At the HSE level, a (100) film of Ca2Pd2Bi (about 8 Å thick (on the ordered crystal's own axes), with Mg for the outermost Ca) (remark: doubtful) shows a density of states within about 0.2 eV of the Fermi level of 0.276 states/eV per atom. At the r²SCAN level, a (101) film of RhSn2 (about 11 Å thick, with Ge for the outermost Sn) shows a work function of 4.54 eV. At the GGA-PBEsol level, Cl on the S site in tetragonal V₅S₄ (space group I4/m) (1 in 12) shows a substitution energy of 1.67 eV. At the HSE level, the (11-20) surface of TaNbW4 (space group P-3m1) (9.0 Å film) (remark: doubtful: it includes the strain energy of another functional's geometry) shows a surface energy of 3.33 J/m². At the DFT-LDA level, a neutral missing Se atom (site 3 of 3) in monoclinic Y₆ZnSe₅ (space group C2/m) (36-atom cell) shows a density of states within about 0.4 eV of the Fermi level of 0.448 states/eV per atom. According to GGA-PBEsol, the (001) surface of ZnVO3 (space group P-1) (5.0 Å film) has a largest spin moment on one atom of 0.733 μB. According to RS-DDH, Cr on the Te site in alpha-tellurium dioxide (1 in 8) has a computed widest gap near the Fermi level of 3.148 eV, a net spin moment of the cell of 2 μB and a largest spin moment on one atom of 1.588 μB. In experiments on undoped TeO2 (P41212), the optical gap is 3.5 eV. According to r²SCAN, Sn on the Ta site (site 2 of 3) in tetragonal Ta₆Mo (space group I4/mmm) (1 in 30) has a substitution energy of -0.18 eV. At the SevenNet-l3i5 (machine-learned potential) level, monoclinic MgHgZn₆SeSTe₆ (space group Cm) shows a volume of 28.9 Å³ per atom. At the r2SCAN+D3(BJ) level, monoclinic HfZr₃Se₁₂ (space group Cm) shows a computed band gap of 0.60 eV. According to GGA-PBEsol, tetragonal Rb₄GaI₅ (space group I4) has a volume of 45.6 Å³ per atom. At the DFT-LDA level, monoclinic Sn₂Ge₃Si₇ (space group Pm) shows a computed widest gap near the Fermi level of 0.337 eV and a computed gap between filled and empty levels of 0.337 eV. At the MS1 level, Se substituting for Cl in LiH2OCl (space group Pmma) (1 in 8) (remark: doubtful: it includes the strain energy of another functional's geometry) shows a substitution energy of 3.07 eV. At the r²SCAN level, tetragonal RuCo₄Cu₄ (space group I4/mmm) shows a magnetic moment of 1.02 μB per atom. According to HSE, Rb on the Cs site in tetragonal Cs₂CaF₄ (space group I4/mmm) (1 in 10) has a computed widest gap near the Fermi level of 8.169 eV and a computed gap between filled and empty levels of 8.169 eV. At the optB88-vdW level, V substituting for Zr in ZrSi2 (space group C2/c) (1 in 10) shows a density of states within about 0.4 eV of the Fermi level of 0.332 states/eV per atom. According to DFT-LDA, tetragonal TaPd₂Cu (space group I4/mmm) has a density of states within about 0.2 eV of the Fermi level of 0.523 states/eV per atom and a mean Fermi velocity of 2.755 10⁵ m/s. At the r²SCAN level, monoclinic Pd₂Ga₃ (space group C2/m) shows a density of states within about 0.4 eV of the Fermi level of 0.253 states/eV per atom. According to PET-MAD-S 1.6 (machine-learned potential), tetragonal Rb₂ScAlF₄Cl₄ (space group I4/mmm) has a formation energy of -3.05 eV per atom. According to HSE, a neutral Ac vacancy in a sheet of AcFBrI (36-atom cell) has a height between the outermost atoms of 5.050 Å, a mean outward shift of the defect site's first shell of neighbours of 0.455 Å and a largest shift of a host atom of 2.390 Å. At the GGA-PBEsol level, hexagonal Sc₃Zr₃FeBi₂ (space group P6̄2m) shows a bulk modulus of 87 GPa. According to GGA-PBEsol, a film, in (110) orientation, of Ru₂CoCuAl₄ (about 8 Å thick, with Ir for the outermost Al) has a work function of 5.33 eV. At the RS-DDH level, M-type gadolinium tantalate shows a computed widest gap near the Fermi level of 5.938 eV, a computed gap between filled and empty levels of 5.938 eV and a largest spin moment on one atom of 6.935 μB. At the optB86b-vdW level, tetragonal Hf₃Ru₂Ni (space group P4/mmm) (remark: doubtful: it includes the strain energy of another functional's geometry) shows a formation energy of -0.65 eV per atom. According to HSE, the (010) facet of orthorhombic Sr₂CaAu (space group Pnma) (15.5 Å film) has a computed band gap of 0.00 eV. According to r2SCAN+D3(BJ), monoclinic TiIn₇As₅Sb₃ (space group Cm) (far pair) (remark: doubtful: it includes the strain energy of another functional's geometry) has an interaction energy of the pair (negative for attraction) of -0.166 eV. At the r²SCAN level, tetragonal Pb₂VO₄ (space group I4/mmm) shows a volume of 13.5 Å³ per atom. According to GGA-PBEsol, Pd on the Pt site (next to 12 Cu) in orthorhombic Pt₃AgCu₈ (space group Pmmm) (1 in 12) has a density of states within about 0.4 eV of the Fermi level of 0.455 states/eV per atom. At the r²SCAN level, the (110) facet of tetragonal V₃Mn₂Co (space group P4/mmm) (4.0 Å film) (remark: doubtful) shows a magnetic moment of 0.10 μB per atom. At the GGA-PBEsol level, the (010) facet of orthorhombic MnCo₃Ga₂ (space group Cmmm) (5.9 Å film) shows a surface energy of 1.71 J/m². At the GGA-PBEsol level, the (100) surface of Pb2Cd2SnSe5 (space group R-3m) (10.7 Å film) shows an ionization energy of 4.40 eV. According to WC, monoclinic SrYAgSe₃ (space group P2₁/m) has a computed band gap of 0.80 eV.